DFT results

Formula; Theory; Al-H bond length in the transition state (breaking bond) [Å]; abs(ν_imag) at the TS, rigid slab [cm^-1]; Zero-point energy correction to the forward activation energy [eV]
reaction AlH3(N(CH3)3)* → AlH2(N(CH3)3)* + H* on Al/Cu-terminated η2-CuAl(001) (axes b < c < a); rev-vdW-DF2; 2.69; 377; -0.07